| Crystal | Symmetry | Case | Functional | Result |
|---|---|---|---|---|
| SrCuZn2Ga | Imm2 | (0 1 0) facet, 8.5 Å slab | DFT (r2SCAN) | work function 3.54 eV |
| ScNbCo2 | P4/mmm | - | PET-OMat-S (machine-learned potential) | bulk modulus 120 GPa |